Simulation summary

We ran DFT-PBE on LiOs7Pd2 (No. 187) and found that its magnetic moment is 0.00 Bohr magnetons per atom.

When Mg2CrF6 (No. 31) is calculated with r2SCAN+rVV10, the largest atomic magnetic moment is 3.12 μ_B, the saturation magnetization is 0.00 T and the energy of the lowest non-ferromagnetic order relative to the ferromagnetic state is -7 meV per magnetic atom.

We ran DFT (r2SCAN) on Sc3Zr2Sn3 (P63/mcm) and found that its magnetic moment is 0.00 Bohr magnetons per atom.

We ran r2SCAN+rVV10 on Na3CrO4 (No. 121) (remark: the magnetic order is undecided) and found that its largest atomic magnetic moment is 0.76 μ_B, its saturation magnetization is 0.10 T and its energy of the lowest non-ferromagnetic order relative to the ferromagnetic state is 0.0 meV per magnetic atom.